Task: estimate the RPBE result for the (110) surface plane of Ag1 Cu1 Ge1 Hg1 Te4 [I-4, No. 82].
Answer: CO adsorption energy (RPBE) -0.66 eV

Q: What does RPBE give for the (0001) surface plane of Hf1 Re1 Si1 [P-62m, No. 189]?
A: The CO adsorption energy (RPBE) is -2.61 eV.

Q: What does RPBE give for the (103) surface plane of Pd2 Si2 Sr1 [I4/mmm, No. 139]?
A: The CO adsorption energy (RPBE) is -0.52 eV.